{"compound": "PtCdInZn", "space_group": "No. 99", "method": "PET-MAD-S 1.6 (machine-learned potential)", "energy of mixing from PtCd2Zn and PtIn2Zn in the P4/mmm structure [meV/atom]": -33.29}